{"compound": "aqueous-phase [Ce(C3H2O4)2(H2O)4]", "system": "square antiprismatic, singlet, ligand bound by 4 carboxyl O; ligand, in any protonation state: malonate", "method": "ωB97M-V/SMD//B3LYP-D4 with no outer waters", "net atomic charge of cerium from intrinsic atomic orbitals [e]": 1.39, "mean intrinsic atomic orbital charge per malonate ligand [e]": -1.08, "⟨q_IAO⟩ of the H₂O ligands [e]": 0.19, "maximum hydrogen IAO charge [e]": 0.434}